{"compound": "orthorhombic ordered Mg₀.₅Zn₀.₅S", "space_group": "Pmc2₁, orthorhombic", "method": "PBEsol", "energy relative to the R3m phase [meV atom⁻¹]": -9.11}
{"compound": "rhombohedral AlTe", "space_group": "R3̄m, rhombohedral", "system": "relaxed from C2/m", "method": "PET-OMat-S+D3(BJ) (machine-learned potential)", "energy relative to the R3m phase [meV atom⁻¹]": 0.14}